Calculated properties

When Ti2V (P-3m1) is calculated with DFT-PBEsol, the volume is 15 Å³/atom.